First-principles data

Formula, Space group, Method, Computed band gap including spin-orbit coupling [eV]
Ag4AuTe5, I4/m, r²SCAN+rVV10, 0.00